Task: estimate the r2SCAN result for an In atom (neighbours O at 2.09, 2.10, 2.15, 2.29, 2.29 and 2.43 Å; nearest metal Zn at 2.98 Å; 4.87 Å from the defect) at an O vacancy holding one H (charge 0; as H on metal; the missing O was bonded to 2 Ga and 1 Zn; nearest metals Ga at 1.8 Å, Ga at 2.0 Å, Zn at 2.3 Å, In at 3.4 Å and In at 3.9 Å) in a-InGaZnO₄ at a low density of 5.24 g/cm³ (remark: not checked against measurements; a learned potential made the glass; it may ionize in a larger cell; this method's Ga and In couplings were 30 to 70% too small in two measured radicals; the isotropic part lacks core polarization; this form is never the stable one in HSE06).
Answer: ¹¹⁵In isotropic hyperfine coupling constant 120 MHz, principal ¹¹⁵In hyperfine coupling constant of least magnitude 117 MHz, principal ¹¹⁵In hyperfine coupling constant of intermediate magnitude 117 MHz and largest-magnitude principal value of the ¹¹⁵In hyperfine tensor 124 MHz